Calculated properties

Crystal & Symmetry & System & Functional & Remark & ΔE$_{f}$ [eV atom⁻¹] \\
\hline
Ga$_{3}$Al$_{3}$As$_{2}$PSb$_{3}$ & P31m & P31m order with 33% unlike pairs & PET-OMat-S+D3(BJ) (machine-learned potential) & - & -0.20 \\
NbZrS$_{2}$Te$_{2}$ & P$\bar{6}$m2 & - & optB88-vdW & - & -0.95 \\
WMo$_{4}$ & R$\bar{3}$m & - & PBEsol & - & 0.39 \\
B$_{5}$AlN$_{3}$Sb$_{3}$ & Pm & - & PET-OMAD-S (machine-learned potential) & - & 0.16 \\
AgIn & P4mm & started as Cmm2 & PBE & - & 0.02 \\
Na$_{2}$PbSnO$_{4}$ & P$\bar{6}$m2 & - & PBE+D3(BJ) & doubtful: it includes the strain energy of another functional's geometry & -1.41 \\
wurtzite germanium carbide & P6$_{3}$mc & started as wurtzite & r2SCAN & - & 0.32 \\
MgGeSSe & R3m & - & PBEsol & - & -0.78 \\